Formula, Symmetry, System, Method, Remark, Result
oxidative attack of H2O2 together with NH3 on the Si–Si bond of the silicon model cluster SiH2(OH)-SiH3 in water, -, "3 additional explicit water molecules, 1 M preassociated etchant, stepwise oxidation", LC-ωPBE-D3(BJ)/SMD//B3LYP-D4, this method missed its lab check; the change with temperature is unreliable, per-bond log10 TST rate (rate in s⁻¹) for 1 M preassociated etchant at T = 80 °C 0.8
the reaction MoO2* → MoO* + O* on Si-terminated tetragonal MoSi2(112) precovered with 16.9 Si per nm², -, 1.24 nm² cell, harmonic transition-state theory on rev-vdW-DF2, "this method missed its lab check on clean surfaces' barriers; the surface itself rearranges; the layer rearranges into a lower form than its reference; the layer has a lower arrangement that the search missed; the barrier may be far too high, as the path may not begin at the reactant's lowest pose; the saddle has no imaginary mode on a rigid slab; counts from the reactant's rearranged layer", "log10 of the forward rate constant in s⁻¹ at 200 °C 9.2; log10 of the forward rate constant in s⁻¹ at 300 °C 9.8; log10 of the forward rate constant in s⁻¹ at 400 °C 10.2; log10 of the reverse rate constant in s⁻¹ at 300 °C, per site at unit coverages 9.3"
HfZrO4 (HZO), Pc, "rhodium incorporated on the hafnium sublattice (Rh_Hf), polar orthorhombic phase, Hf and Zr in alternate (001) planes, charge -2, spin 1/2, about C1 symmetry, nucleus: O with 2 Zr at 2.05 to 2.17 Å and 1 Hf at 2.09 Å, 2.64 Å from the atom with the most spin", PBEsol on HSE06 geometries, -, ¹⁷O Fermi contact term -22.7 MHz; ¹⁷O anisotropic HFCC A_aniso (A∥ = A_iso + 2A_aniso) -5.05 MHz; spin density integrated over the atom's Voronoi cell 0.039 electrons
θ-alumina, -, "defect pair of an oxygen vacancy and a hydrogen interstitial defect (V_O–H_i), charge 0, spin 1/2, on the O site with 3 Al at a mean 1.79 Å, about Cs symmetry, nucleus: Al with 1 H at 1.72 Å and 5 O at 1.85 to 2.01 Å, 3.37 Å from the atom with the most spin", DFT-HSE06, this charge is never the stable one; the isotropic part lacks core polarization, a_iso(²⁷Al) 238 MHz; ²⁷Al dipolar hyperfine coupling b (A∥ = a_iso + 2b) 14.0 MHz
aqueous exchange reaction with reactants H3PO4 + ZrF3(OSi(OH)3) and products ZrF3(OP(O)(OH)2) + Si(OH)4, -, "1 M undissociated species in pure water, implicit solvent only", ωB97M-V/SMD//B3LYP-D4, checked against only a few measurements, ΔG_rxn at 25 °C -4.8 kJ/mol; ΔE_rxn (electronic) -0.7 kJ/mol
4H-silicon carbide, -, "defect pair of arsenic incorporated on the silicon sublattice and vanadium incorporated on the silicon sublattice, on a hexagonal Si lattice site and a quasi-cubic Si lattice site, respectively, total spin moment 0 μB in the +2 charge state and 1 μB in the +1 charge state", HSE06 + one-dimensional multiphonon theory, "the pair isn't bound at some charges; other routes probably dominate; such values missed their lab check badly, and real capture can be far faster", direct MPE hole capture cross section at 300 K (initial charge +1) 2.2e-20 cm²; direct MPE hole capture cross section at 150 K (initial charge +1) 3.6e-21 cm²; direct MPE hole capture cross section at 450 K (initial charge +1) 5.1e-20 cm²; direct multiphonon hole capture coefficient at 300 K for the defect in charge state +1 2e-13 cm³/s; activation energy of the hole capture cross section near 300 K for charge state +1 0.06 eV
CH3-functionalized a-SiO2 with 4.1 Si-CH3 sites per nm², -, "Hf atom (bonded to 4 O, and to O of the surface) of intact adsorbed Hf(OEt)4, adsorbed at a surface density of 0.34 × 10¹⁴ per cm²", PBEsol ΔSCF on r²SCAN+rVV10 geometries, "not checked against measurements; one small patch, and a learned potential made the glass; less sure for a transition metal in a compound", core-level Hf 4f7/2 binding-energy shift (relative to Hf bonded to 4 O in gaseous Hf(OEt)4) -0.75 eV
ZnO (zinc oxide), -, "defect pair of aluminum incorporated on the zinc sublattice and magnesium incorporated on the zinc sublattice (Al_Zn–Mg_Zn), charge +1, Cs symmetry, local vibrational mode: the 2nd highest of 9", DFT-r2SCAN, "its lab check passed, but had no case like this", harmonic wavenumber ν̃ 695 1/cm
amorphous In-Ga-Zn oxide (In:Ga:Zn = 1:4:1), -, "H atom (neighbours In at 1.83 Å (which has 5 O); nearest O at 2.69 and 2.75 Å) at an O vacancy holding one H (charge 0; as H on metal; the missing O was bonded to 1 In, 1 Ga and 1 Zn; nearest metals Zn at 2.3 Å, Ga at 2.4 Å, In at 2.6 Å, Ga at 2.9 Å and Zn at 3.1 Å)", HSE06 on r²SCAN geometries, not checked against measurements; a learned potential made the glass; this form is never the stable one in HSE06, ¹H a_iso 10 MHz; principal value of A(¹H) with the smallest magnitude 8.4 MHz; principal ¹H hyperfine coupling constant of intermediate magnitude 8.6 MHz; ¹H HFCC (largest-magnitude principal component) 12.9 MHz
amorphous 4:1:1 indium-gallium-zinc oxide, -, "O atom (bonded to 4 In; 3.78 Å from the defect) at interstitial H (charge -1; as H on metal; nearest metals Zn at 1.7 Å, In at 1.9 Å, In at 3.1 Å, Zn at 3.2 Å and In at 3.2 Å)", DFT-r2SCAN, "not checked against measurements; a learned potential made the glass; usually not the lowest form at this charge; without the cell's charged background, about 0.2 eV higher per unit of positive charge; with the core hole its sign may differ", "O 1s binding energy shift in the initial-state approximation, relative to the O mean in the pristine film -0.04 eV; O 1s binding energy shift in the initial-state approximation, relative to the same atom without the defect 0.08 eV"
rocksalt-structured GaN with 4.17% of its cation sites taken by Li and 4.17% by P, -, "fully relaxed Ga44Li2P2N48 supercell, one special quasi-random structure", DFT (LDA), the same calculation in HSE06 missed its lab check, calculated energy band gap (counting any defect levels) 0.96 eV
Langmuir–Hinshelwood step CH3OH* + O* → CH3O* + OH* on the (0001) surface of Ru precovered with 9.8 O per nm², -, 1.02 nm² surface supercell, optB88-vdW//rev-vdW-DF2, the same calculation in rev-vdW-DF2 missed its lab check on clean surfaces' barriers, "activation barrier from reactants adsorbed at infinite separation 0.40 eV; reverse activation barrier from the separately adsorbed products 0.10 eV; change in apparent activation energy relative to the clean surface, both measured from the gas phase 0.45 eV"